DFT results

Q: What does PBEsol with a finer k-mesh on r2SCAN+rVV10 geometries give for a short-circuited metal-ferroelectric-metal capacitor of P4mm KNbO₃(001) with NiO₂-terminated LaNiO₃(001) as the metal (single-domain KO-terminated slab, 17 cation layers thick, cubic perovskite LaNiO₃ constrained to the slab's in-plane lattice, abrupt contacts) (remark: the same calculation in r2SCAN+rVV10 missed its lab check; sensitive to spin; carriers spilled into the film in r2SCAN+rVV10, so barriers and fields reflect a pinned band edge, not the interface; includes any change in the interface's bonding)?
A: The electron barrier change ΔΦn upon polarization switching (away from the electrode minus toward it) is 0.59 eV.

Task: estimate the spin-polarized r2SCAN+rVV10 on geometries relaxed without spin result for a short-circuited metal-ferroelectric-metal capacitor of P4mm PbTiO₃(001) with SrO-terminated SrRuO₃(001) as the metal (17 cation planes thick, ending in TiO2, cubic perovskite SrRuO3 strained to fit the film, abrupt single-domain model, with Zr in place of all the outermost cations at its top interface, at the top electrode) (remark: the same calculation in r2SCAN+rVV10 missed its lab check; sensitive to spin; a band edge is near the Fermi level in r2SCAN+rVV10, so carriers may spill into the film; carriers spilled into the film in r2SCAN+rVV10, so barriers and fields reflect a pinned band edge, not the interface; includes any change in the interface's bonding).
Answer: electron barrier change ΔΦn upon polarization switching (away from the electrode minus toward it) 0.60 eV

Q: What does LDA on r2SCAN+rVV10 geometries give for a wurtzite Al₀.₆₇Sc₀.₃₃N(0001) film sandwiched between N-terminated HfN(111) electrodes under short-circuit conditions (8 cation planes in the film, cation-ordered with zigzag chains of the minority species, lattice mismatch taken up by straining the rock-salt HfN, sharp-interface monodomain model) (remark: the same calculation in r2SCAN+rVV10 missed its lab check; an electrode reconstructed; includes any change in the interface's bonding)?
A: The electron barrier change ΔΦn upon polarization switching (away from the electrode minus toward it) is 0.71 eV.

Q: What does PBEsol on r2SCAN+rVV10 geometries give for a T-phase (P4mm) PbTiO₃ (001) layer between two grounded Pt (001) contacts (17 cation planes thick, ending in TiO2, fcc Pt strained to fit the film, abrupt single-domain model, with Nb in place of all the outermost cations at its top interface, at the top electrode) (remark: the same calculation in r2SCAN+rVV10 missed its lab check; a band edge may be pinned at the Fermi level; includes any change in the interface's bonding)?
A: The electron barrier change ΔΦn upon polarization switching (away from the electrode minus toward it) is -0.27 eV.

Q: What does PBEsol on r2SCAN+rVV10 geometries give for a wurtzite Al₀.₆₇Sc₀.₃₃N(0001) capacitor with short-circuited W(110) electrodes (bcc tungsten constrained to the film's in-plane cell, ordered alloy 6 cationic layers thick with minority cations along zigzag chains, one domain, sharp interfaces) (remark: the same calculation in r2SCAN+rVV10 missed its lab check; the film is so thin that its interfaces distort its middle; includes any change in the interface's bonding)?
A: The electron barrier change ΔΦn upon polarization switching (away from the electrode minus toward it) is -0.57 eV.

Q: What does LDA on r2SCAN+rVV10 geometries give for a shorted capacitor of wurtzite Ga0.67Sc0.33N (0001) between N-ended MoN(0001) electrodes (8 cation planes thick, ordered alloy with zigzag chains of the rarer cation, NiAs-type MoN strained to fit the film, abrupt single-domain model) (remark: the same calculation in r2SCAN+rVV10 missed its lab check; an electrode reconstructed; includes any change in the interface's bonding)?
A: The electron barrier change ΔΦn upon polarization switching (away from the electrode minus toward it) is 0.22 eV.

Q: What does TASK on r2SCAN+rVV10 geometries give for FE KNbO₃ (tetragonal, P4mm, (001) orientation) contacted on both sides by TiC(001) electrodes shorted together (16 cation planes thick, ending in NbO2 below and KO above, rock-salt TiC strained to fit the film, abrupt single-domain model, at the top electrode) (remark: the same calculation in r2SCAN+rVV10 missed its lab check; the electrode is strained by up to 8.1%; sensitive to the k-mesh; carriers spilled into the film in r2SCAN+rVV10, so barriers and fields reflect a pinned band edge, not the interface; includes any change in the interface's bonding)?
A: The electron barrier change ΔΦn upon polarization switching (away from the electrode minus toward it) is 0.89 eV.

Q: What does LDA on r2SCAN+rVV10 geometries give for a wurtzite Al₀.₆₇Sc₀.₃₃N(0001) capacitor with short-circuited Mo(110) electrodes (8 cation planes thick, ordered alloy with zigzag chains of the rarer cation, bcc Mo strained to fit the film, abrupt single-domain model, with 1 N added for each outermost cation at its top interface, at the top electrode) (remark: the same calculation in r2SCAN+rVV10 missed its lab check; an electrode reconstructed; includes any change in the interface's bonding)?
A: The electron barrier change ΔΦn upon polarization switching (away from the electrode minus toward it) is 0.04 eV.

Q: What does spin-polarized r2SCAN+rVV10 on geometries relaxed without spin give for a T-phase (P4mm) PbTiO₃ (001) layer between two grounded Rh (001) contacts (17 cation planes thick, ending in PbO, fcc Rh strained to fit the film, abrupt single-domain model) (remark: the same calculation in r2SCAN+rVV10 missed its lab check; includes any change in the interface's bonding)?
A: The electron barrier change ΔΦn upon polarization switching (away from the electrode minus toward it) is 0.22 eV.

Q: What does PBEsol on r2SCAN+rVV10 geometries give for a wurtzite Al₀.₆₇Sc₀.₃₃N(0001) capacitor with short-circuited Al(111) electrodes (8 cation planes thick, ordered alloy with zigzag chains of the rarer cation, fcc Al strained to fit the film, abrupt single-domain model, with 1/3 O added for each outermost cation at its top interface, at the bottom electrode) (remark: the same calculation in r2SCAN+rVV10 missed its lab check; an electrode reconstructed; includes any change in the interface's bonding)?
A: The electron barrier change ΔΦn upon polarization switching (away from the electrode minus toward it) is -0.06 eV.

Q: What does TASK on r2SCAN+rVV10 geometries give for a shorted capacitor of wurtzite Al0.67Sc0.33N (0001) between N-ended WN(0001) electrodes (8 cation planes thick, ordered alloy with zigzag chains of the rarer cation, NiAs-type WN strained to fit the film, abrupt single-domain model) (remark: the same calculation in r2SCAN+rVV10 missed its lab check; an electrode reconstructed; a band edge is near the Fermi level in r2SCAN+rVV10, so carriers may spill into the film; includes any change in the interface's bonding)?
A: The electron barrier change ΔΦn upon polarization switching (away from the electrode minus toward it) is -0.46 eV.

Q: What does LDA on r2SCAN+rVV10 geometries give for a T-phase (P4mm) KNbO₃ (001) layer between two grounded Pt (001) contacts (17 cation planes thick, ending in NbO2, fcc Pt strained to fit the film, abrupt single-domain model) (remark: the same calculation in r2SCAN+rVV10 missed its lab check; sensitive to the k-mesh; carriers spilled into the film in r2SCAN+rVV10, so barriers and fields reflect a pinned band edge, not the interface; includes any change in the interface's bonding)?
A: The electron barrier change ΔΦn upon polarization switching (away from the electrode minus toward it) is 0.45 eV.

Q: What does PBEsol on r2SCAN+rVV10 geometries give for a shorted capacitor of tetragonal (P4mm) BaTiO3 (001) between SrO-ended SrRuO3(001) electrodes (17 cation planes thick, ending in TiO2, at -3% biaxial strain, cubic perovskite SrRuO3 strained to fit the film, abrupt single-domain model) (remark: the same calculation in r2SCAN+rVV10 missed its lab check; sensitive to spin; carriers spilled into the film in r2SCAN+rVV10, so barriers and fields reflect a pinned band edge, not the interface; includes any change in the interface's bonding)?
A: The electron barrier change ΔΦn upon polarization switching (away from the electrode minus toward it) is 1.30 eV.

Task: estimate the r2SCAN+rVV10 result for a short-circuited W(110)/Hf₀.₅Zr₀.₅O₂(001)/W(110) capacitor with a polar Pca2_1 film (8 cation planes thick, ordered alloy, bcc W strained to fit the film, abrupt single-domain model, polarization counted from cubic fluorite, with 1/2 O added and 1/2 H added for each outermost cation at its top interface, at the top electrode) (remark: this method missed its lab check; includes any change in the interface's bonding).
Answer: electron barrier change ΔΦn upon polarization switching (away from the electrode minus toward it) 0.06 eV, thick-film-scaled ΔΦB for electrons (P away from electrode − P toward electrode) 0.05 eV and effective interfacial screening length 0.004 angstrom

Q: What does r2SCAN+rVV10 give for a short-circuited Ru(0001)/Hf₀.₅Zr₀.₅O₂(111)/Ru(0001) capacitor with a polar Pca2_1 film (6 cation planes thick, ordered alloy, hcp Ru strained to fit the film, abrupt single-domain model, polarization counted from cubic fluorite, with 1/2 H added for each outermost cation at its top interface, at the top electrode) (remark: this method missed its lab check; includes any change in the interface's bonding)?
A: The electron barrier change ΔΦn upon polarization switching (away from the electrode minus toward it) is -0.04 eV, the thick-film-scaled ΔΦB for electrons (P away from electrode − P toward electrode) is -0.03 eV and the effective interfacial screening length is -0.005 angstrom.

Task: estimate the r2SCAN+rVV10 result for a shorted capacitor of polar (Pca21) ZrO2 (111) between Rh(111) electrodes (6 cation planes thick, fcc Rh strained to fit the film, abrupt single-domain model, polarization counted from cubic fluorite) (remark: this method missed its lab check; includes any change in the interface's bonding).
Answer: electron barrier change ΔΦn upon polarization switching (away from the electrode minus toward it) -0.12 eV, thick-film-scaled ΔΦB for electrons (P away from electrode − P toward electrode) -0.11 eV and effective interfacial screening length -0.016 angstrom